crystal; case; functional; remark; attractive force drawing CuF back to the surface after 138.24 fs [eV/Å]; attractive force drawing CuF back to the surface after 172.67 fs [eV/Å]
pristine Cu(111) after an uptake of 9.1 F atoms nm⁻²; recoil ejection of CuF from the surface, kick along the outward normal to the group CuF as a whole with ligands that it shared with its neighbours, which has 9 Cu-Cu, 1 Cu-F and 2 F-Cu bonds to the surface and whose Cu lies 1.33 Å below the highest atom, 0.66 nm² cell at 0 K, one trajectory after a recoil of 6.213 eV; r2SCAN molecular dynamics; may be off, as the trajectory didn't conserve energy well; 0.84; 0.43